Calculated properties

| Compound | Case | Method | Remark | As 3d XPS chemical shift relative to the defect-free host [eV] | Initial-state term of ΔEB(As 3d) (defective minus perfect crystal) [eV] | Screening contribution to the As 3d binding-energy shift with respect to the pristine crystal [eV] |
|---|---|---|---|---|---|---|
| GaAs (gallium monoarsenide) | tin incorporated on the arsenic sublattice, charge -1, atom: As with 4 Ga at 2.43 to 2.46 Å, 4.1 Å from the defect | r2SCAN ΔSCF | such values missed their lab check; one k-point can split like atoms by about 0.3 eV | -0.28 | -0.27 | -0.01 |